PBEsol run on Al2CuAgS4 (space group #121) finished: atomic volume = 19.3 Å³ per atom
LC-ωPBE run on LaZnPS (space group R-3m) finished: calculated width of the largest electronic gap close to EF = 5.338 eV, calculated E_LUMO − E_HOMO = 5.338 eV
LDA run on NiSO4 (space group #63), neutral interstitial oxygen, supercell size: 48 atoms (remark: not the ground state) finished: total spin moment ms of the cell = 16 Bohr magnetons, maximum local spin moment = 1.606 Bohr magnetons
PET-OMat-S (machine-learned potential) run on ZnIrLa (space group #187) (remark: without LO-TO splitting) finished: highest-frequency Γ mode without LO–TO splitting = 215 cm^-1
sX-LDA run on AlGa2BAs4 (11-20) (space group #160), slab thickness = 7.7 Å finished: calculated band gap = 1.31 eV
HSE06 run on Zr5Te4 (space group #87), nitrogen replacing tellurium, substitution level 1/12 finished: substitution energy = 0.82 eV
rVV10 run on GaInSeTe (space group #186) finished: lowest zone-centre optic mode frequency (negative when imaginary) = 16.22 cm^-1
vdW-DF-cx run on FeIrO4 (space group I41md), Co substituting for Fe, 1 in 4 (remark: doubtful: it includes the strain energy of another functional's geometry) finished: substitution energy = 0.69 eV
LDA run on Pt4S2Se3Te3 (space group #8), two-dimensional structure, 1 monolayer (remark: doubtful) finished: VBM depth below vacuum = 4.46 eV
HSE06 run on InAg4 (0001) (space group #166), slab thickness = 11.7 Å finished: work function φ = 4.12 eV
HSE06 run on CuPS (010) (space group #62), slab thickness = 7.1 Å finished: calculated band gap = 0.20 eV
r2SCANh run on Si2CN4 (space group #7) finished: calculated width of the largest electronic gap close to EF = 5.720 eV, calculated E_LUMO − E_HOMO = 5.720 eV
BLYP run on Sn2Co2Cu (space group #51) (remark: doubtful: it includes the strain energy of another functional's geometry) finished: ΔHf = 0.24 eV atom⁻¹
PBEsol+D3(BJ) run on Cs2As3 (space group Fmmm), Pb substituting for As (site 2 of 2), 1 in 18 (remark: doubtful: the moment doesn't fit the electron count, so bands are partly filled on this k-mesh) finished: calculated E_LUMO − E_HOMO = 0.000 eV
rVV10 run on V2PtTe6 (space group #12), two-dimensional structure, 1 monolayer finished: cleaving energy = 0.52 J/m2
r2SCAN run on Pd2NbZr3 (space group #123) finished: ΔHf = -0.40 eV atom⁻¹